Iodine at the tellurium position in tin ditelluride [Pa-3, cubic] (substituted fraction x = 1/16) was studied in DFT-LDA (remark: doubtful: the average over energy may be far from the value at the Fermi level itself, and can even change the other way), where its density of states within about 0.4 eV of the Fermi energy equals 0.276 states/eV per atom.
MnAl10Au2 [C2/m, monoclinic] (pair in the far arrangement) was studied in DFT-LDA, where its density of states within about 0.4 eV of the Fermi energy equals 0.511 states/eV per atom, its degree of spin polarisation around E_F equals -7.03 %, its net spin magnetisation per cell equals 0.535 μB and its highest spin moment of any atom equals 0.505 μB.
Within HLE17, Fe4RuSi7 [I4/mmm, tetragonal] (middle dopant pair) is found to have a density of states within about 0.4 eV of the Fermi energy of 0.511 states/eV per atom, a degree of spin polarisation around E_F of -22.24 %, a net spin magnetisation per cell of 7.14 μB and a highest spin moment of any atom of 1.804 μB.
Within GFN1-xTB (tight binding), antimony at the selenium position (site 1 of 4) in Ti2NbMoSe8 [P1, triclinic] (substituted fraction x = 1/32) is found to have a density of states within about 0.4 eV of the Fermi energy of 1.189 states/eV per atom.
A neutral indium antisite on the lanthanum site in La3Rh2CuIn3 [P31m, trigonal] (calculated in a cell of 27 atoms) was studied in N12, where its density of states within about 0.4 eV of the Fermi energy equals 0.651 states/eV per atom.
MgY2In9 [P4/mmm, tetragonal] was studied in DFT (r2SCAN), where its density of states within about 0.4 eV of the Fermi energy equals 0.422 states/eV per atom.
Within hybrid DFT (HSE06), Ga substituting for Al in Ti2AlN [P63/mmc] (1 in 8) is found to have a density of states within about 0.4 eV of the Fermi energy of 0.332 states/eV per atom.
Within optB88-vdW, Ta2Nb3VC3 [P3m1, trigonal] is found to have a density of states within about 0.4 eV of the Fermi energy of 0.465 states/eV per atom.